Compound  Case  Method  Remark  Result
a-SiO2/a-InGaZnO4 stack  C on O's site with added H (charge +7; 4.5 Å into the amorphous InGaZnO4 from the interface; nearest its centre are O at 1.2 Å, C at 1.8 Å and H at 1.8 Å) in a stack  PBEsol on HSE06 geometries  atoms' shifts narrowly missed their lab check; one small model of the interface; includes a wider rearrangement of the stack; an unsure alignment; atoms move off their sites  defect-induced initial-state O 1s core-level shift for one atom 1.2 Å from the defect center 2.27 eV; defect-induced ΔEB(O 1s) (initial state, one atom 2.0 Å from the defect center, lower of 2 distinct values there) 1.16 eV; defect-induced initial-state O 1s binding-energy shift for one atom 2.0 Å from the defect center (higher-valued of 2 site types at that distance) 1.85 eV; defect-induced initial-state In 3d core-level shift for one atom 2.4 Å from the defect center 1.12 eV; defect-induced initial-state O 1s core-level shift for one atom 2.7 Å from the defect center -0.02 eV; defect-induced initial-state Zn 2p core-level shift for one atom 2.8 Å from the defect center 0.00 eV
monoclinic HfO2(001)/amorphous SiO2 stack  O vacancy (charge +2; 6.2 Å into the amorphous SiO2 from the interface; nearest its centre are Si at 2.1 Å, O at 2.3 Å and O at 2.5 Å) in a stack  PBEsol on HSE06 geometries  atoms' shifts narrowly missed their lab check; one small model of the interface; includes a wider rearrangement of the stack; atoms move off their sites  defect-induced initial-state O 1s core-level shift for one atom 3.6 Å from the defect center 0.55 eV; defect-induced initial-state O 1s binding-energy shift averaged over 2 atoms 3.8 Å from the defect center 0.45 eV; defect-induced initial-state Si 2p core-level shift for one atom 3.9 Å from the defect center 0.17 eV; defect-induced initial-state O 1s core-level shift for one atom 3.9 Å from the defect center 0.29 eV
amorphous Al2O3 on amorphous InGaZnO4  O vacancy with added 2 Cl (charge +2; 1.2 Å into the amorphous InGaZnO4 from the interface; nearest its centre are Cl at 1.0 Å, Cl at 2.0 Å and O at 2.0 Å) in a stack  PBEsol on HSE06 geometries  atoms' shifts narrowly missed their lab check; one small model of the interface; includes a wider rearrangement of the stack  defect-induced initial-state O 1s binding-energy shift averaged over 2 atoms 3.8 Å from the defect center 0.19 eV; defect-induced initial-state Al 2p core-level shift for one atom 4.0 Å from the defect center 0.03 eV; defect-induced initial-state O 1s core-level shift for one atom 4.1 Å from the defect center 0.11 eV; defect-induced initial-state In 3d core-level shift for one atom 4.2 Å from the defect center 0.46 eV; defect-induced initial-state Zn 2p core-level shift for one atom 4.9 Å from the defect center 0.21 eV; defect-induced initial-state O 1s core-level shift for one atom 4.9 Å from the defect center 0.02 eV
amorphous Al2O3 film on a β-Ga2O3(-201) substrate  O vacancy (charge +2; 4.4 Å into the amorphous Al2O3 from the interface; nearest its centre are Al at 2.1 Å, Al at 2.2 Å and Al at 2.2 Å) in a stack  PBEsol on HSE06 geometries  atoms' shifts narrowly missed their lab check; one small model of the interface; the glass has partly ordered  defect-induced ΔEB(O 1s) (initial state, one atom 3.4 Å from the defect center, lower of 2 distinct values there) 0.59 eV; defect-induced initial-state O 1s binding-energy shift for one atom 3.4 Å from the defect center (higher-valued of 2 site types at that distance) 0.65 eV; defect-induced ΔEB(Al 2p) (initial state, one atom 3.6 Å from the defect center, lower of 2 distinct values there) 0.48 eV; defect-induced initial-state Al 2p binding-energy shift for one atom 3.6 Å from the defect center (higher-valued of 2 site types at that distance) 0.66 eV; defect-induced initial-state O 1s core-level shift for one atom 3.8 Å from the defect center 0.54 eV
a-Al2O3/a-In3GaZn2O8 stack  O vacancy with added S (charge +4; 1.3 Å into the amorphous In3GaZn2O8 from the interface; nearest its centre are S at 0.0 Å, O at 1.6 Å and O at 1.7 Å) in a stack  PBEsol on HSE06 geometries  atoms' shifts narrowly missed their lab check; one small model of the interface; includes a wider rearrangement of the stack; atoms move off their sites; the passivant doesn't stay bonded at the defect  defect-induced initial-state O 1s core-level shift for one atom 1.6 Å from the defect center 2.00 eV; defect-induced initial-state O 1s core-level shift for one atom 1.7 Å from the defect center 2.66 eV; defect-induced initial-state O 1s core-level shift for one atom 2.5 Å from the defect center 1.73 eV; defect-induced initial-state Zn 2p core-level shift for one atom 2.6 Å from the defect center 0.94 eV; defect-induced initial-state O 1s core-level shift for one atom 2.8 Å from the defect center 0.88 eV; defect-induced initial-state Al 2p core-level shift for one atom 2.9 Å from the defect center 1.09 eV
a-HfO2/a-In3GaZn2O8 stack  O vacancy (charge +2; 4.0 Å into the amorphous In3GaZn2O8 from the interface; nearest its centre are O at 0.2 Å, In at 2.1 Å and In at 2.1 Å) in a stack  PBEsol on HSE06 geometries  atoms' shifts narrowly missed their lab check; one small model of the interface; atoms move off their sites; the defect has rebonded away from its first site  defect-induced initial-state O 1s core-level shift for one atom 2.8 Å from the defect center 0.47 eV; defect-induced ΔEB(O 1s) (initial state, one atom 3.0 Å from the defect center, lower of 2 distinct values there) 0.46 eV; defect-induced initial-state O 1s binding-energy shift for one atom 3.0 Å from the defect center (higher-valued of 2 site types at that distance) 0.57 eV; defect-induced initial-state O 1s core-level shift for one atom 3.2 Å from the defect center 0.60 eV; defect-induced ΔEB(O 1s) (initial state, one atom 3.3 Å from the defect center, lower of 2 distinct values there) 0.37 eV; defect-induced initial-state O 1s binding-energy shift for one atom 3.3 Å from the defect center (higher-valued of 2 site types at that distance) 0.45 eV
interface model of orthorhombic Hf0.5Zr0.5O2(100) on a-SiO2  O vacancy with added 2 H (charge +2; at the interface; nearest its centre are H at 1.2 Å, O at 1.9 Å and H at 2.1 Å) in a stack  PBEsol on HSE06 geometries  atoms' shifts narrowly missed their lab check; one small model of the interface; the alloy is an ordered stand-in  defect-induced initial-state O 1s core-level shift for one atom 2.6 Å from the defect center 0.61 eV; defect-induced initial-state O 1s core-level shift for one atom 2.7 Å from the defect center 0.26 eV; defect-induced initial-state Hf 4f core-level shift for one atom 2.8 Å from the defect center 0.60 eV; defect-induced initial-state O 1s core-level shift for one atom 2.9 Å from the defect center 0.59 eV; defect-induced initial-state Si 2p core-level shift for one atom 3.0 Å from the defect center 0.61 eV; defect-induced initial-state Hf 4f core-level shift for one atom 3.0 Å from the defect center 0.40 eV
a-HfO2/a-InGaZnO4 stack  interstitial H (charge +1; 5.8 Å into the amorphous InGaZnO4 from the interface; nearest its centre are H at 0.0 Å, O at 1.0 Å and O at 1.8 Å) in a stack  PBEsol on HSE06 geometries  atoms' shifts narrowly missed their lab check; one small model of the interface  defect-induced initial-state O 1s core-level shift for one atom 2.8 Å from the defect center 0.22 eV; defect-induced initial-state O 1s core-level shift for one atom 2.9 Å from the defect center 0.22 eV; defect-induced initial-state Ga 2p core-level shift for one atom 2.9 Å from the defect center 0.27 eV; defect-induced initial-state O 1s core-level shift for one atom 3.0 Å from the defect center 0.28 eV; defect-induced initial-state O 1s core-level shift for one atom 3.2 Å from the defect center 0.26 eV; defect-induced initial-state In 3d core-level shift for one atom 3.3 Å from the defect center 0.23 eV
SiO2/Si(001) under 1.5% biaxial compressive strain  O vacancy (charge 0; 2.7 Å into the amorphous SiO2 from the interface; nearest its centre are Si at 1.2 Å, Si at 1.5 Å and O at 2.2 Å) in a stack  PBEsol on HSE06 geometries  atoms' shifts narrowly missed their lab check; one small model of the interface  defect-induced initial-state O 1s binding-energy shift for one atom 3.7 Å from the defect center (higher-valued of 2 site types at that distance) 0.05 eV; defect-induced initial-state O 1s core-level shift for one atom 3.8 Å from the defect center 0.01 eV; defect-induced initial-state Si 2p core-level shift for one atom 3.8 Å from the defect center 0.03 eV; defect-induced initial-state Si 2p binding-energy shift averaged over 2 atoms 3.9 Å from the defect center 0.01 eV
a-HfO2/a-InGa3Zn2O8 stack  O vacancy with added N (charge +3; spin moment 2 μB; 0.1 Å into the amorphous HfO2 from the interface; nearest its centre are N at 0.0 Å, O at 1.2 Å and In at 2.3 Å) in a stack  PBEsol on HSE06 geometries  atoms' shifts narrowly missed their lab check; one small model of the interface; includes a wider rearrangement of the stack; atoms move off their sites  defect-induced initial-state O 1s binding-energy shift for one atom 2.9 Å from the defect center (higher-valued of 2 site types at that distance) 0.36 eV; defect-induced initial-state O 1s core-level shift for one atom 3.0 Å from the defect center 0.36 eV; defect-induced initial-state Hf 4f core-level shift for one atom 3.1 Å from the defect center 0.56 eV; defect-induced initial-state O 1s core-level shift for one atom 3.1 Å from the defect center -0.17 eV; defect-induced ΔEB(O 1s) (initial state, one atom 3.2 Å from the defect center, lower of 2 distinct values there) 0.47 eV; defect-induced initial-state O 1s binding-energy shift for one atom 3.2 Å from the defect center (higher-valued of 2 site types at that distance) 0.53 eV
film of HfO2 on SiO2-covered Si(001)  Si dangling bond (backed by two Si and one O) with Sb in place of the Si (charge 0; 0.3 Å into the Si from the Si/SiO2 interface at the channel's upper face; nearest its centre are Sb at 0.0 Å, O at 2.0 Å and Si at 2.5 Å) in a stack  PBEsol on HSE06 geometries  atoms' shifts narrowly missed their lab check; one small model of the interface  defect-induced initial-state O 1s core-level shift for one atom 2.0 Å from the defect center -0.45 eV; defect-induced initial-state Si 2p core-level shift for one atom 2.5 Å from the defect center 0.18 eV; defect-induced initial-state Si 2p core-level shift for one atom 2.6 Å from the defect center 0.15 eV; defect-induced initial-state O 1s core-level shift for one atom 3.0 Å from the defect center 0.10 eV; defect-induced initial-state O 1s core-level shift for one atom 3.2 Å from the defect center 0.06 eV; defect-induced ΔEB(Si 2p) (initial state, one atom 3.5 Å from the defect center, lower of 2 distinct values there) -0.22 eV